First-principles data

DFT (r2SCAN) run on RbNiBr₃ (101̄0) surface [P6₃/mmc, #194], 12.5 Å slab (remark: not the ground state) finished: CBM depth below vacuum = 3.64 eV
hybrid DFT (HSE06) run on MgHfCuZn (110) surface [F4̄3m, #216], 9.0 Å slab finished: work function = 4.21 eV